Calculated properties

formula	space group	system	method	DOS near EF (about ±0.4 eV) [states/eV per atom]	Voigt–Reuss–Hill shear modulus [GPa]	E_VRH [GPa]	elastic tensor component C11 [GPa]	elastic tensor component C12 [GPa]	elastic tensor component C13 [GPa]
W4MoGe3	I4/mcm	on the lattice of Nb4MoGe3	r2SCAN	0.628	65.07	172.4	261.6	135.2	107.0